Calculated properties

GGA-PBEsol gives AlB2-type tantalum diboride (No. 191) an energy of formation of -0.71 eV per atom. In experiments on TaB2 (P6/mmm), the formation enthalpy is -209.3 kJ/mol (hexagonal).
AM05 predicts that Ag8InSbBi2 (No. 115) (2 + 2 superlattice) (remark: doubtful: it includes the strain energy of another functional's geometry) has an energy of formation of 0.06 eV per atom.
GGA-PBEsol predicts that PdPtNi6 (No. 164) (2 + 2 superlattice) has an energy of formation of 0.00 eV per atom.
r²SCAN gives Mn4Al2InGa (No. 123) (1 + 1 superlattice) (remark: doubtful) an energy of formation of -0.16 eV per atom.